Computed values

According to harmonic transition-state theory on rev-vdW-DF2, the reaction SiH4* + F* → SiH3* + HF* on Si-terminated tetragonal MoSi2(112) precovered with 16.9 F per nm² (1.24 nm² cell) (remark: this method missed its lab check on clean surfaces' barriers; the surface itself rearranges; the layer rearranges into a higher form than its reference, and a lower one may exist; the layer has a lower arrangement that the search missed; the layer rearranges into a lower form than its reference; may include a further rebuilding of the surface; the barrier may be too low, as DFT didn't follow the whole path) has a log10 of the reverse rate constant in s⁻¹ at 300 °C, per site at unit coverages of 0.5.
At the DD-PBE0 + transition-state theory with r²SCAN prefactors level, interstitial H in amorphous In-W-Zn oxide (In:W:Zn = 3:1:2) (155-atom sample no. 3) (remark: a learned potential made the glass; the activation energy is too high, to judge by measurements on In-Ga-Zn oxides) shows an activation energy for defect diffusion (charge +1, 100–400 °C) of 1.27 eV and a log10 D_0 (cm²/s), q = +1, 100–400 °C of -1.2.